{"compound": "Ir3PtCu4", "space_group": "C2/m", "system": "Ag substituting for Ir (next to 8 Cu, 2 Ir and 2 Pt), 8.33% Ag", "method": "DFT (r2SCAN)", "density of states within about 0.4 eV of the Fermi level [states/eV per atom]": 0.967}
{"compound": "MnMoAs", "space_group": "No. 216", "method": "DFT-PBEsol", "longitudinal speed of sound in a polycrystal [km/s]": 6.317, "transverse speed of sound in a polycrystal [km/s]": 3.249, "elastic Debye temperature [K]": 444.4}
{"compound": "RbCuTe3", "space_group": "C2/c", "system": "(001) surface, 3.8 Å film", "method": "hybrid DFT (HSE06)", "remark": "doubtful: it includes the strain energy of another functional's geometry", "surface energy [J/m2]": 0.14}
{"compound": "AgBSe2", "space_group": "I-42d", "system": "(110) surface, 4.0 Å film", "method": "PET-MAD-S 1.6+D3(BJ) (machine-learned potential)", "surface energy [J/m2]": 0.31}
{"compound": "(10-10) Nb2HfC3 surface", "space_group": "No. 164", "system": "film 11.0 angstroms in thickness", "method": "hybrid DFT (HSE06)", "density of states within about 0.2 eV of the Fermi level [states/eV per atom]": 0.198}
{"compound": "6H-Ta2Ba4O9", "space_group": "No. 176", "system": "Lu substituting for Ba (site 3 of 3), 1 of 8 replaced", "method": "hybrid DFT (HSE06)", "substitution energy [eV]": 0.54}
{"compound": "(110) L10 IrTa surface", "system": "film 4.0 angstroms in thickness", "method": "DFT (r2SCAN)", "density of states within about 0.2 eV of the Fermi level [states/eV per atom]": 1.046}
{"compound": "Pd2OCl2", "space_group": "No. 141", "system": "N substituting for O, 12.5% N-doped", "method": "DFT (r2SCAN)", "remark": "doubtful: the moment doesn't fit the electron count, so bands are partly filled on this k-mesh", "net spin moment of the cell [μB]": 0.864, "largest spin moment on one atom [μB]": 0.099}
{"compound": "GaCoFeRu", "space_group": "No. 216", "method": "BEEF-vdW", "density of states within about 0.4 eV of the Fermi level [states/eV per atom]": 0.755, "spin polarisation near the Fermi level [%]": 10.95, "largest spin moment on one atom [μB]": 2.790}
{"compound": "InBi3Sb2Te9", "space_group": "No. 8", "system": "nanosheet, layer count 2", "method": "HSE06+D3(BJ)", "calculated band gap [eV]": 0.81}
{"compound": "(010) TaGaO4 surface", "space_group": "No. 33", "system": "film 13.9 angstroms in thickness", "method": "AM05", "ionization energy [eV]": 7.74}
{"compound": "Zn4CdMgTe6", "space_group": "No. 25", "system": "neutral Te vacancy (site 5 of 6), pure-element reservoirs, 24-atom supercell", "method": "PET-OMat-S (machine-learned potential)", "formation energy [eV]": 2.83}
{"compound": "Cu3Ni", "system": "(001)-cut slab, approximately 13 Å in thickness, {10-10}-oriented in the parent hexagonal frame, iron in place of the outermost copper", "method": "DFT (r2SCAN)", "density of states within about 0.2 eV of the Fermi level [states/eV per atom]": 0.529, "spin polarisation near the Fermi level [%]": -36.87, "largest spin moment on one atom [μB]": 3.171}
{"compound": "(11-20) TlLaSSe surface", "space_group": "No. 160", "system": "film 6.4 angstroms in thickness", "method": "rMS-RPBEl", "ionization energy [eV]": 4.13}
{"compound": "Sn2Zr3Sc", "space_group": "No. 115", "system": "neutral C interstitial defect, 24-atom host supercell", "method": "vdW-DF3-opt1", "density of states within about 0.4 eV of the Fermi level [states/eV per atom]": 0.776}
{"compound": "(001) MnSe2O5 surface", "space_group": "No. 15", "system": "film 5.1 angstroms in thickness", "method": "DFT-PBEsol", "surface energy [J/m2]": 0.21}
{"compound": "(10-10) BiIrY surface", "space_group": "No. 189", "system": "film 13.1 angstroms in thickness", "method": "PET-OMat-S (machine-learned potential)", "surface energy [J/m2]": 0.90}
{"compound": "NbHf4C4", "space_group": "No. 87", "system": "Mo substituting for Nb, 1 of 4 replaced", "method": "hybrid DFT (HSE06)", "substitution energy [eV]": 1.04}
{"compound": "RbLiTeCl6", "space_group": "P312", "system": "neutral Kr interstitial, 27-atom cell, from the pure elements", "method": "SevenNet-l3i5 (machine-learned potential)", "formation energy [eV]": 1.46}
{"compound": "InSbO3", "space_group": "R3m", "method": "hybrid DFT (HSE06)", "calculated widest gap near the Fermi level [eV]": 4.095, "calculated gap between filled and empty levels [eV]": 4.095}
{"compound": "(100) LiO3 surface", "space_group": "No. 44", "system": "film 8.2 angstroms in thickness", "method": "MS1", "work function [eV]": 5.36}
{"compound": "RuCaC", "space_group": "No. 129", "method": "hybrid DFT (HSE06)", "calculated band gap [eV]": 0.00}
{"compound": "Rh2Mn3Se8", "space_group": "No. 12", "method": "DFT (r2SCAN)", "remark": "not the ground state; doubtful: the average over energy may be far from the value at the Fermi level itself, and can even change the other way", "density of states within about 0.4 eV of the Fermi level [states/eV per atom]": 0.253, "spin polarisation near the Fermi level [%]": 54.86}
{"compound": "IrW", "system": "(110)-cut slab, slab thickness ca. 8 Å, Miller indices {100} in the underlying cubic lattice, Co substitution at the outermost Ir positions", "method": "DFT (LDA)", "work function [eV]": 4.66}
{"compound": "orthorhombic Cu2GeSe3", "system": "Cd substituting for Ge, 1 of 5 replaced", "method": "DFT (r2SCAN)", "substitution energy [eV]": -0.63}
{"compound": "VTi2WC4", "space_group": "No. 12", "method": "HSEsol", "calculated band gap [eV]": 0.00}
{"compound": "MoW2Se2Te4", "space_group": "No. 156", "system": "neutral W vacancy (next to 6 Te), pure-element reservoirs, 36-atom supercell", "method": "rev-vdW-DF2", "formation energy [eV]": 2.12}
{"compound": "Al3N2As", "space_group": "No. 156", "method": "DFT-PBEsol", "density of states within about 0.4 eV of the Fermi level [states/eV per atom]": 0.162}
{"compound": "(110) AlTi8Sb2 surface", "space_group": "No. 12", "system": "film 11.8 angstroms in thickness", "method": "HISS", "work function [eV]": 3.61}
{"compound": "SnCaF6", "space_group": "No. 225", "method": "DFT-PBEsol", "volume [Å³/atom]": 18.7}
{"compound": "Al2GaCa2", "space_group": "No. 12", "system": "neutral Ca vacancy (15-fold site), pure-element reservoirs, 30-atom supercell", "method": "hybrid DFT (HSE06)", "remark": "doubtful: it includes the strain energy of another functional's geometry", "formation energy [eV]": 2.51}
{"compound": "chalcopyrite InAgS2", "space_group": "No. 122", "system": "Ir substituting for In, 1 of 8 replaced", "method": "DFT (r2SCAN)", "lattice constant a [Å]": 5.913, "lattice constant c [Å]": 11.02, "mean distance from the doped site to its 4 nearest neighbours [Å]": 2.278, "change in volume per atom [%]": -2.194}